Simulation summary

GGA-PBEsol run on InB6N4As3 (Imm2) finished: DOS within ~0.4 eV of EF = 0.092 states/eV per atom